We ran DFT (PBEsol) on FePt5Ga2 (No. 65) and found that its maximum current spin polarization in any direction (electron–phonon scattering only) is 0.00 %, its unsigned mean current spin polarisation with phonon scattering alone is 0.00 % and its ρ_el-ph (T = 300 K, lowest-resistivity direction) is 53.55 uOhm cm.
When ZrTa3C4 (I4/mmm) is calculated with DFT (r2SCAN), the formation energy from the elements is -0.78 eV/atom.
We ran r²SCAN+U+rVV10 on delafossite silver iron oxide (No. 166) and found that its B_0 is 154 GPa.
We ran DFT (PBEsol) on Hg2GeSiAs4 (I-4) and found that its B_0 is 64 GPa.
We ran DFT (r2SCAN) on Na2Zn3Al (No. 166) and found that its B_0 is 45 GPa.
When Ca3CdO4 (No. 65) is calculated with r²SCAN+rVV10, the formation energy from the elements is -2.80 eV/atom.
We ran DFT (r2SCAN) on SrIrIn5 (No. 123) and found that its shear modulus is 38 GPa and its Young's modulus (Y) is 94 GPa.
We ran DFT (r2SCAN) on spinel cadmium manganite and found that its B_0 is 130 GPa.